Calculated properties

Task: estimate the rev-vdW-DF2 result for CN adsorbed on the Al/Ru-terminated RuAl(110) surface (remark: this method missed its lab check).
Answer: formation energy (against CH4(g), NH3(g) and H2(g)) 1.73 eV

Q: What does DD-PBE0 give for amorphous InGaZnO4 (quenching rate = 270 K/ps) containing one interstitial N2 molecule (located by a void, where at net charge 0 it sits as N2 in molecular form, one N free of metal bonds and the other forming a 2.52 Å In–N bond, electron chemical potential at the CBM, referred to gaseous N2) (remark: a learned potential made the glass; not checked against measurements; without dispersion; one site in one model)?
A: The formation energy (charge 0) is 1.08 eV.

Task: estimate the DD-PBE0 result for an interstitial N2 molecule in amorphous In-Ga-Zn oxide (In:Ga:Zn = 2:1:2) (at a site beside a void where it rests at charge 0 as an N2 molecule, with N bonded to no metal, and N bonded to no metal, Fermi level at the conduction band minimum, against N2 gas) (remark: a learned potential made the glass; not checked against measurements; without dispersion; one site in one model; includes a lasting rearrangement of the glass).
Answer: formation energy (charge 0) 1.72 eV

Task: estimate the optB88-vdW//rev-vdW-DF2 result for SiBrCH3 adsorbed on Sc/Si-terminated ScSi(010) (axes c < a < b) (remark: the same calculation in rev-vdW-DF2 missed its lab check; some starts fell apart, so it may be short-lived).
Answer: formation energy (against CH4(g), SiH4(g), HBr(g) and H2(g)) -0.26 eV

Q: What does r²SCAN+rVV10//rev-vdW-DF2 give for cyclo[C(O)CH2CH2CCHCH2CH2CH](ads) on Pt(111) (remark: the same calculation in rev-vdW-DF2 missed its lab check)?
A: The formation energy (against H2O(g), CH4(g) and H2(g)) is 7.90 eV.

Q: What does HISS give for oxygen vacancy (V_O) close to the interface between amorphous ZrO2 and amorphous SiO2 (layer: amorphous ZrO2, distance from interface 2: 0.6 Å, bonded atoms: 1 Si + 2 Zr, Fermi level: VBM of a-ZrO2, reference: O2 molecules) (remark: one site in one model; a nearby site is lower; a lower state of another sort isn't counted; not checked against measurements)?
A: The formation energy (charge +1) is 3.36 eV.

Task: estimate the r²SCAN+rVV10//rev-vdW-DF2 result for CH2CH2I on Mo(110) with 5.3 preadsorbed I atoms per nm² (A = 1.12 nm²) (remark: the same calculation in rev-vdW-DF2 missed its lab check on clean surfaces; the layer rearranges into a higher form than its reference, and a lower one may exist).
Answer: formation energy (against CH4(g), HI(g) and H2(g)) 1.59 eV

Task: estimate the r2SCAN meta-GGA result for an extra oxygen atom in an interstitial position near the SiO2/SiC(11-20) boundary (4H polytype) (7.4 Å into the 4H-SiC from interface 2, bonded to 1 C + 1 Si at charge 0, bonded to 4 Si at charge -2, Fermi level at the VBM of 4H-SiC, against O2 molecules) (remark: one site in one model; not checked against measurements).
Answer: formation energy (charge 0) 0.96 eV, formation energy (charge -1) 3.98 eV and formation energy (charge -2) 5.25 eV

Task: estimate the HISS result for H interstitial near the amorphous Al2O3/amorphous Si3N4 interface (interface 2, depth 4.0 Å (a-Si3N4), coordinated by 1 N at charge +1 and by 1 N at charge -1, EF = a-Si3N4 VBM, H2 reference molecules) (remark: one site in one model; the H stays a proton, with its electrons on the stack's own atoms; not checked against measurements).
Answer: formation energy (charge 0) 2.19 eV and formation energy (charge -1) 3.20 eV

Q: What does HISS give for N interstitial near the SiO2/Si3N4 interface (1.1 Å into the amorphous SiO2 from interface 2, bonded to 1 N + 1 Si at charge +1, bonded to 3 Si at charge -3, Fermi level at the VBM of amorphous Si3N4, against N2 molecules) (remark: one site in one model; includes a wider rearrangement of the stack; the defect moves or rebonds away from this site; not converged with the cell's size; an unsure charge correction; not checked against measurements)?
A: The formation energy (charge -3) is 11.09 eV.

Task: estimate the HISS result for one added water molecule (whole or as two hydroxyls) in amorphous Ga-Zn oxide (Ga:Zn = 1:2) (at a site beside a void where it rests at charge 0 as two hydroxyls, with O bonded to Zn at 1.98 Å, Zn at 2.00 Å, Zn at 2.11 Å, and O bonded to Zn at 1.89 Å, Zn at 1.94 Å, Zn at 2.22 Å, Fermi level at the conduction band minimum, against water vapour) (remark: a learned potential made the glass; not checked against measurements, and a related check on crystals missed; without dispersion; one site in one model).
Answer: formation energy (charge 0) -1.37 eV

Task: estimate the r2SCAN meta-GGA result for interstitial hydrogen near the interface between SiO2 and Si(001) (d = 1.2 Å into Si, interface 1, q = +1: bonded to 2 Si, q = -1: bonded to 1 Si, EF at VBM of Si, referenced to H2 molecules) (remark: one site in one model; not checked against measurements).
Answer: formation energy (charge +1) 0.67 eV, formation energy (charge 0) 1.17 eV and formation energy (charge -1) 1.60 eV

Task: estimate the optB88-vdW//rev-vdW-DF2 result for adsorbed CH3CHI on Rh(111) with preadsorbed CO at 9.9 per nm² (A = 1.01 nm²) (remark: the same calculation in rev-vdW-DF2 missed its lab check on clean surfaces; the layer rearranges into a higher form than its reference, and a lower one may exist; an adsorbed state may be short-lived).
Answer: formation energy (against CH4(g), HI(g) and H2(g)) 1.54 eV

Q: What does r2SCAN meta-GGA give for V_Al defect in the interface region of Al2O3 on Al0.25Ga0.75N(0001) (4.1 Å into the Al0.25Ga0.75N from interface 2, the N face, (000-1), of Al0.25Ga0.75N against Al2O3, at a site bonded to 4 N, Fermi level at the VBM of Al0.25Ga0.75N, against fcc Al) (remark: one site in one model; the defect moves or rebonds away from this site; not converged with the cell's size; not checked against measurements)?
A: The formation energy (charge +4) is 8.83 eV.

Q: What does r²SCAN+rVV10//rev-vdW-DF2 give for Mo(PF3)4 adsorbed on Mo/N-terminated β-Mo2N(001) (remark: the same calculation in rev-vdW-DF2 missed its lab check; some starts fell apart, so it may be short-lived)?
A: The formation energy (against Mo(s), HF(g), PH3(g) and H2(g)) is -11.41 eV.

Q: What does HISS give for a single Cl-for-O substitution in an amorphous oxide with cation composition In:Ga:Zn = 3:2:1 (O site, d(O–Ga) = 1.88, 1.89 Å and d(O–In) = 2.25, 2.29 Å in the defect-free cell, EF = E_CBM, chemical potentials from ½Cl2 and ½O2) (remark: a learned potential made the glass; not checked against measurements; one site in one model; includes a lasting rearrangement of the glass)?
A: The formation energy (charge +1) is 2.59 eV.

Task: estimate the r2SCAN meta-GGA result for interstitial hydrogen near the interface between Si4O5N2 and Si(001) (1.3 Å into the Si from interface 1, bonded to 1 N at charge +1, bonded to 1 Si at charge -1, Fermi level at the VBM of Si, against H2 molecules) (remark: one site in one model; not checked against measurements).
Answer: formation energy (charge -1) 1.50 eV

Q: What does HSE06 hybrid DFT give for Al2O3/Si(001) interface with a nearby oxygen vacancy (2.3 Å into the amorphous Al2O3 from interface 2, the lower (001) face of Si against Al2O3, at a site bonded to 3 Al, Fermi level at the VBM of Si, against O2 molecules) (remark: one site in one model; not converged with the cell's size; a lower structure may be missing; not checked against measurements)?
A: The formation energy (charge +2) is 4.08 eV.

Task: estimate the HSE06 hybrid DFT result for interstitial H near the interface of HfSiO4 on Si(001) (7.9 Å into the Si from interface 2, the lower (001) face of Si against HfSiO4, bonded to 2 Si at charge +1, bonded to 1 Si at charge -1, Fermi level at the VBM of Si, against H2 molecules) (remark: one site in one model; not checked against measurements).
Answer: formation energy (charge +1) 0.88 eV, formation energy (charge 0) 1.71 eV and formation energy (charge -1) 2.44 eV

Task: estimate the r2SCAN meta-GGA result for interstitial H near the interface of Al2O3 on cation-terminated In0.5Ga0.5As(001) (0.6 Å into the amorphous Al2O3 from interface 1, the upper cation-terminated (001) face of In0.5Ga0.5As against Al2O3, bonded to 1 O at charge +1, bonded to 1 O at charge -1, Fermi level at the VBM of In0.5Ga0.5As, against H2 molecules) (remark: one site in one model; not checked against measurements).
Answer: formation energy (charge +1) -0.34 eV

Q: What does HSE06 hybrid DFT give for interstitial O in amorphous Ga-Zn oxide (Ga:Zn = 5:1) (mean over 7 sites with 2 Ga + 1 Zn around the defect's anion, Fermi level at the conduction band minimum, against ½O2) (remark: a learned potential made the glass; not checked against measurements, and a related check on crystals missed)?
A: The formation energy (charge -2) is -2.19 eV.

Q: What does r²SCAN+rVV10//rev-vdW-DF2 give for Co(EtCp) adsorbed on Co/Si-terminated CoSi2(110) (remark: the same calculation in rev-vdW-DF2 missed its lab check)?
A: The formation energy (against Co(s), CH4(g) and H2(g)) is 5.97 eV.

Q: What does r²SCAN+rVV10//rev-vdW-DF2 give for Hf(NH2)F2 adsorbed on the Hf/N-terminated HfN(100) surface (remark: the same calculation in rev-vdW-DF2 missed its lab check)?
A: The formation energy (against Hf(s), HF(g), NH3(g) and H2(g)) is -6.52 eV.

Task: estimate the r2SCAN meta-GGA result for near-interface V_Al, Si3N4 on the polar faces of Al0.25Ga0.75N (1.4 Å into the Al0.25Ga0.75N from interface 2, the N face, (000-1), of Al0.25Ga0.75N against Si3N4, at a site bonded to 4 N, Fermi level at the VBM of Al0.25Ga0.75N, against fcc Al) (remark: one site in one model; includes a wider rearrangement of the stack; not converged with the cell's size; not checked against measurements).
Answer: formation energy (charge -2) 11.02 eV and formation energy (charge -3) 12.89 eV

Q: What does optB88-vdW//rev-vdW-DF2 give for CH2CH adsorbed on the Si/Ti-terminated Ti5Si3(0001) surface (remark: the same calculation in rev-vdW-DF2 missed its lab check; the program warned about an electronic state; some starts fell apart, so it may be short-lived)?
A: The formation energy (against CH4(g) and H2(g)) is 0.79 eV.

Task: estimate the HISS result for near-interface H interstitial in the o-Hf0.5Zr0.5O2(100)/a-Al2O3 stack (0.9 Å into the orthorhombic Hf0.5Zr0.5O2 from interface 2, bonded to 1 O at charge +1, bonded to 1 Al + 1 Hf + 1 Zr at charge -1, Fermi level at the VBM of orthorhombic Hf0.5Zr0.5O2, against H2 molecules) (remark: one site in one model; the H stays a proton, with its electrons on the stack's own atoms; not checked against measurements).
Answer: formation energy (charge 0) 2.33 eV

Q: What does r²SCAN+rVV10//rev-vdW-DF2 give for Al(CH3CH(CH2)CH3)3Cl adsorbed on Al/Cu-terminated η2-CuAl(001) (axes b < c < a) (remark: the same calculation in rev-vdW-DF2 missed its lab check)?
A: The formation energy (against Al(s), CH4(g), HCl(g) and H2(g)) is 5.31 eV.

Task: estimate the HSE06 hybrid DFT result for interstitial H near the interface of HfO2 on In-terminated InAs(001) (4.7 Å into the amorphous HfO2 from interface 2, the lower cation-terminated (001) face of InAs against HfO2, bonded to 1 O at charge +1, bonded to 2 Hf at charge -1, Fermi level at the VBM of InAs, against H2 molecules) (remark: one site in one model; not checked against measurements).
Answer: formation energy (charge +1) -0.55 eV, formation energy (charge 0) 2.32 eV and formation energy (charge -1) 1.85 eV

Q: What does rev-vdW-DF2 give for SiH2CH3 on Co/Si-terminated CoSi(100) with 3.4 preadsorbed CO per nm² (A = 1.17 nm²) (remark: this method missed its lab check on clean surfaces)?
A: The formation energy (against CH4(g), SiH4(g) and H2(g)) is -1.14 eV and the change in adsorption energy from the clean surface (positive if weaker) is -0.12 eV.

Q: What does r2SCAN meta-GGA give for H_i in a-In-Sn-O (In:Sn = 5:1) (site-averaged, EF at the CBM, relative to ½H2) (remark: a learned potential made the glass; not checked against measurements)?
A: The formation energy (charge +1) is -1.44 eV and the formation energy (charge -1, counting only the hydride at -1) is 1.79 eV.

Q: What does optB88-vdW//rev-vdW-DF2 give for CH2CH2OH/Ir(111) with 1.9 EtCp nm⁻² preadsorbed (A = 1.61 nm²) (remark: the same calculation in rev-vdW-DF2 missed its lab check on clean surfaces)?
A: The formation energy (against CH4(g), H2O(g) and H2(g)) is 1.29 eV.

Q: What does r2SCAN meta-GGA give for an extra carbon atom in an interstitial position near the Al2O3/SiC(0001) boundary (4H polytype) (2.8 Å into the amorphous Al2O3 from interface 1, the Si face, (0001), of 4H-SiC against Al2O3, bonded to 1 Al + 2 O at charge +2, bonded to 2 Al + 1 H + 1 O at charge -2, Fermi level at the VBM of 4H-SiC, against graphite) (remark: one site in one model; its rebonding leaves an atom further out short of a bond; the defect moves or rebonds away from this site; not checked against measurements)?
A: The formation energy (charge 0) is 4.08 eV, the formation energy (charge -1) is 5.42 eV and the formation energy (charge -2) is 7.86 eV.